| formula | system | theory | remark | N character of the VBM | O character of the VBM | Ti character of the VBM | Sr character of the VBM | Ti weight at the conduction band minimum (CBM) | O weight at the conduction band minimum (CBM) |
|---|---|---|---|---|---|---|---|---|---|
| perovskite SrTiO3 with 1 N for O and 1 F for O in 4 formula units | lowest arrangement found, stress-free, space group Pm | r2SCAN+rVV10 | not checked against measurements; functionals give different space groups | 0.44 | 0.44 | 0.07 | 0.05 | 0.91 | 0.06 |